First-principles data

compound & symmetry & case & method & remark & result \\
\hline
clean (0001) facet of Ru & - & tetrakis(ethylmethylamido)hafnium adsorbed on a full inhibitor layer of (dimethylamino)trimethylsilane (bound by SiMe3(NMe2) → SiC5H14N* + ½ H2; 1.9 per nm²), less one molecule per cell,, 1.57 nm² cell & optB88-vdW//r2SCAN+rVV10 & not checked against measurements; the inhibitors move aside, over an unknown barrier & molecular adsorption energy (negative if bound) -2.33 eV \\
clean (110) facet of Mo & - & reaction [C4H9S]* + GaMe3 → Me* + [C4H9S]GaMe2 (GaMe3 = trimethylgallium) at a full inhibitor layer of butanethiol (bound by BuSH → C4H9S* + ½ H2; 5.9 per nm²), 1.54 nm² cell, gas at 10 Pa & transition-state theory on optB88-vdW//r2SCAN+rVV10 & not checked against measurements; a higher saddle may lie on the way; from a constrained structure, not a true saddle; with estimated vibrations & log10 k_fwd (k_fwd in s⁻¹, adsorbed reactant) at 250 °C -16.6 \\
hydrogenated amorphous silicon carbide (SiC:H) with 42% H (modelled as Si40C44H60) & - & one NH3 molecule & r2SCAN on r2SCAN+rVV10 geometries & not checked against measurements; the glass is a bond-switching model & E_sol (most stable site, vs. free gas, < 0 if bound, median of 5 cells) -0.13 eV \\
uncovered (111) face of copper & - & O atom (bonded to C and Hf, and to Cu of the surface; one of 2 alike) of intact adsorbed Hf(OMe)4, coverage 1.14 per nm² & PBEsol ΔSCF on r2SCAN+rVV10 geometries & its lab check passed, but had no case like this & Fermi-referenced O 1s XPS binding energy calibrated to a single measured peak 531.19 eV \\
the reaction Al(Me-amd)(C2H5)* → Al(Me-amd)* + C2H5* on Al/Ir-terminated IrAl(110) & - & Me-amd: N,N'-dimethylacetamidinate & harmonic transition-state theory on RPBE//rev-vdW-DF2 & an earlier saddle may be higher & log₁₀ of the forward rate constant k_f (s⁻¹) at 200 °C 13.0; log₁₀ of the forward rate constant k_f (s⁻¹) at 300 °C 13.1; log₁₀ of the forward rate constant k_f (s⁻¹) at 400 °C 13.1; log10(k_rev/s⁻¹) at 300 °C, per site at unit coverages 2.2 \\
gas-phase dissociative ionization e⁻ + ZnMe(NMe2) → Zn(NMe2) + CH3⁺ + 2 e⁻ & - & - & CCSD(T)//ωB97X-D3(BJ) & not checked against measurements & thermodynamic energy threshold E_thr at 0 K 13.14 eV \\
Al-terminated γ-TiAl(110) surface with one topmost-layer Al atom replaced by Ta & - & indices of the four-atom cell & RPBE on rescaled rev-vdW-DF2 geometries & the same calculation in rev-vdW-DF2 missed its lab check on pure metals & Ta_Al defect formation energy with chemical potentials from solid Ta and solid Al 1.62 eV; segregation energy relative to the equivalent site 5.5 Å below the surface (negative if this site is favored) 0.61 eV \\
clean Si0.75Ge0.25(001)-(2×1) strained to Si (−1.0%) & - & reaction SiH3CH3(g) → SiH2CH3* + H* (dissociative adsorption; SiH2CH3 goes to the Ge atom and H to the Si atom) at the two atoms of one dimer (bare Si and bare Ge), 2.36 nm² cell & rev-vdW-DF2//r2SCAN+rVV10 & not checked against measurements; one random arrangement of the alloy & pre-reaction adsorption energy, negative when bound -0.57 eV; reaction energy ΔE, separated reactants → product -1.70 eV \\
gas-phase ligand exchange Ru(C2H5)Cp(CO)2 + Al(CH3)2Cl → RuCpCl(CO)2 + Al(C2H5)(CH3)2 & - & - & PW6B95-D3(BJ)//ωB97X-D3(BJ) & not checked against measurements & 298 K activation enthalpy for the singlet channel measured from the separated-reactant asymptote 102.5 kJ/mol \\
SiCl4 adsorbate on a clean IrO2(110) substrate & - & coverage 0.83 per nm², intact & r2SCAN+rVV10 & this method missed its lab check; the thin slab distorts; at best metastable, as a reacted form is lower in r2SCAN+rVV10 & ΔE_ads (negative means binding) -1.77 eV \\
low-density amorphous InGaZnO4 (4.75 g/cm³) & - & O atom (bonded to 2 Ga and 1 Zn; 3.29 Å from the defect) at an O vacancy holding two H (charge +2; as one H on metal and a hydroxyl; the missing O was bonded to 1 Ga and 2 Zn; nearest metals Ga at 1.8 Å, Zn at 2.5 Å, Zn at 2.8 Å, In at 3.1 Å and Ga at 3.7 Å) & HSE06 on r2SCAN geometries & such values missed their lab check; a learned potential made the glass & ¹⁷O C_Q 4.22 MHz \\
LaI2 (lanthanum diiodide) & I4/mmm & r2SCAN structure & HSE06 & without dispersion, so weakly bound layers or chains may lie too far apart & v_F (Fermi-surface average) 6.09 ×10⁵ m/s \\
4-layer stack of BN in Ab Bc Ab Ba stacking & - & sites lettered from the bottom, anions in capitals & rev-vdW-DF2 with spin-orbit coupling & not checked against measurements & calculated energy band gap 4.30 eV \\
gaseous Al(OEt)3⁻ & - & doublet, anion of: triethoxoaluminium & ωB97X-D3(BJ) & - & vibrational zero-point energy 5.737 eV \\
gas-phase reaction HN(CH3)2 → CH3NCH2 + H2 & - & - & ωB97M-V//PBE0-D3(BJ) & this method missed its lab check on main-group barriers & enthalpy barrier at 298 K for one step 427.1 kJ/mol \\
180° domain wall on the (10-10) plane in wurtzite GaN & - & the zigzag inversion boundary IDB* & HSE06 on r2SCAN+rVV10 geometries & not checked against measurements; small changes of the gap are unreliable & calculated energy band gap (of a single domain, on the supercell's k-mesh) 3.22 eV; calculated energy band gap (with the walls, on the supercell's k-mesh) 3.22 eV; valence band edge relative to the single-domain value 0.03 eV; change in conduction band minimum from the single-domain value 0.03 eV \\
W(110) surface reaction step Al(CH3)3Cl(s) + WOCl3(s) → Al(CH3)2Cl(s) + WO(CH3)Cl3(s), with (s) denoting an adsorbed surface species & - & - & harmonic transition-state theory on rev-vdW-DF2 & this method missed its lab check on barriers; the barrier may be far too high, as the path may not begin at the reactant's lowest pose; only an estimate, as no saddle converged; further bonds break past the saddle & log10(k_rev/s⁻¹) at 300 °C, per site at unit coverages -5.3 \\
gas-phase dissociative ionization e⁻ + BMe2(NHtBu) → BMe2⁺ + NHtBu + 2 e⁻ & - & - & r2SCAN-D4//ωB97X-D3(BJ) & not checked against measurements & thermodynamic energy threshold E_thr at 0 K 11.24 eV \\
the reaction Rh(EtCp)(cod)(g) + 81/2 H2O2(g) → Rh(s) + 15 CO2(g) + 51 H2O(g) & - & cod: 1,5-cyclooctadiene & ωB97M(2) with measured sublimation enthalpies & the same calculation in ωB97M-V missed its lab check & ΔH_298K for the reaction -133.47 eV \\
the gas-phase reaction RuCp2 + SiF(OSiH3)3 → RuCpF + Si(OSiH3)3(cyclo[CHCHCHCHCH]) & - & second reactant: a molecular model of a fluoride; surface modeled: silica & transition-state theory with Eckart tunneling on PW6B95-D3(BJ)//ωB97X-D3(BJ) & not checked against measurements; in ωB97M-V at 300 °C it's limited by the products' separation, so only an upper bound & log10 of the high-pressure-limit rate constant (cm³ molecule⁻¹ s⁻¹) at 100 °C -59.9; log10 of the high-pressure-limit rate constant (cm³ molecule⁻¹ s⁻¹) at 200 °C -48.8; log10 of the high-pressure-limit rate constant (cm³ molecule⁻¹ s⁻¹) at 300 °C -41.5; log10 of the high-pressure-limit rate constant (cm³ molecule⁻¹ s⁻¹) at 400 °C -36.4 \\
the gas-phase silylation TiI4 + SiH2Cl2 → Ti(SiHCl2)I3 + HI & - & - & ωB97X-D3(BJ) & - & Ti-Si distance (new bond, first product) 2.49 Å; Mayer bond order (MBO) of the newly formed Ti–Si bond in the first product 0.91; charge on Ti in the first product from Hirshfeld population analysis 0.18 e; H-I distance (new bond, second product) 1.61 Å; Mayer bond order of the second product's new hydrogen–iodine bond 0.99 \\
reaction TaCp(CO)3* → TaCp(CO)2* + CO* on Al-terminated Al3Ta(110) & - & - & optB88-vdW//rev-vdW-DF2 & this method puts whole depositions too far uphill & reaction energy at infinite separation of the adsorbed species -0.07 eV \\
crystalline GaAs (F-43m) containing 6.25 Se_As impurities per hundred As sites (1.4×10²¹ cm⁻³) & - & periodic array of neutral dopants, at the undoped r2SCAN lattice, no spin-orbit coupling & HSE06 on r2SCAN geometries & this method missed its lab check & calculated Δ(E_C − E_V) of the pristine host with the same density n of jellium-compensated electrons -0.014 eV \\
the aqueous cleavage of the Si-H bond of SiH(GeH3)2-H (a cluster model of SiGe) by HF & - & 3 further explicit waters, etchant at 1 mol/L, an alternative to the lowest path found, direct path with no adduct & ωB97M-V/C-PCM//B3LYP-D4 & this method missed its lab check & Δ‡G at 25 °C (greatest increase from the reactants or any preceding local minimum) 98.6 kJ/mol \\
silicon–bromine bond cleavage by HF in aqueous media on a halogen-etched silicon surface modeled as a Si(SiH3)3–Br cluster & - & no further explicit waters, etchant at 1 mol/L, direct path with no adduct & LC-ωPBE-D3(BJ)/SMD//B3LYP-D4 & this method missed its lab check & complexation free energy at 25 °C (reactant complex minus separated reactants) 24.7 kJ/mol; free-energy barrier from the separated reactants for Si–F bond formation and Si–Br bond cleavage with hydrogen transfer at 25 °C 164.6 kJ/mol; ΔG_PC relative to isolated reactants (T = 25 °C) 19.7 kJ/mol \\
diamond cubic Si & Fd-3m & Ge on Si's site, neutral & r2SCAN & - & distance between Ge and its 4 nearest Si neighbours 2.39 Å; force constant k of the Ge–Si stretch (4 nearest Si atoms) 7.6 eV/Å² \\
a single Cu adatom on Co(0001) with Mg in a quarter of its top layer & - & - & RPBE & the added element's arrangement is assumed & shortest distance to an Co atom at the transition state of the lowest-barrier hop 2.28 Å; vertical distance above the clean surface's outermost atom at the saddle of the minimum-barrier hop 1.29 Å; Bader charge at the transition state for the most favourable hop -0.40 e; absolute Hirshfeld spin moment of the adatom at the saddle point of the easiest hop 0.04 μB \\
two-atom system of uncharged Cl and Rb in free space & - & lowest electronic state found, relative to the separate atoms & scalar-relativistic r2SCAN & not checked against measurements & V(r = 1.1 Å) 86.10 eV; V(r = 1.2 Å) 58.20 eV; V(r = 1.3 Å) 40.04 eV; V(r = 1.4 Å) 28.08 eV; V(r = 1.5 Å) 19.77 eV; V(r = 1.6 Å) 13.27 eV \\
polar orthorhombic ZrO2 (space group 29) with a cation-site Ti fraction of 6.25% & - & stress-free, one quasi-random Zr30Ti2O64 cell, uniform polarization reversal through the tetragonal structure & r2SCAN+rVV10 & this method missed its lab check; real films switch at far lower fields & intrinsic E_c from the steepest slope of the path (forward) 8.4 MV/cm; intrinsic coercive field for backward switching, from the steepest slope of the energy path 10.0 MV/cm \\
amorphous HfO2 film surface with an areal OH density of 6.7/nm² & - & reaction O-H* + HfCp2Me2 → O-Hf(C5H5)Me2* + CpH (HfCp2Me2 = bis(cyclopentadienyl)dimethylhafnium) at a full inhibitor layer of acetic acid (bound by AcOH + OH* → C2H3O2* + H2O; 6.7 per nm²), less one molecule per cell,, 1.19 nm² cell & r2SCAN+rVV10 & not checked against measurements; a surface atom is drawn up, over an unknown barrier; from a constrained structure, not a true saddle; one patch of a glass that a learned potential made & saddle-point energy relative to the isolated reactants 1.73 eV; barrier height measured from the adsorbed state 2.46 eV; increase in TS energy caused by the inhibitor, relative to the uninhibited surface, each at its best site 1.76 eV \\
bare cubic TaN(100), distorted & - & surface N atom (bonded to 5 Ta, and to Si of the adsorbate; 0.4 Å below the adsorbate-free surface's top heavy atom) beside reacted SiH4 (split into SiH2 (on N and Ta) and 2 × H (on Ta)), coverage 0.65 per nm² & r2SCAN on r2SCAN+rVV10 geometries & the thin slab distorts; the surface is metastable, as it has a lower form; other products may be lower & ground-state QTAIM charge of N -1.95 e; final-state Bader charge of N, including the core-hole charge -1.58 e \\
vacant N site near the interface of SiO2 on both polar faces of GaN & - & 3.9 Å into the GaN from interface 1, the Ga face, (0001), of GaN against SiO2, at a site bonded to 4 Ga & HSE06 & one site in one model; not converged with the cell's size; this method missed its lab check & effective correlation energy U_eff at charge state +2 -0.10 eV \\